Computed values

According to CCSD(T)//ωB97X-D3(BJ), CoH(CO)₃ → Co(CO)₃ + H (gas phase) (remark: not checked against measurements; some of this molecule's thresholds have a large triples correction; spin-contaminated) has a bond dissociation energy (BDE) at 0 K of 2.66 eV.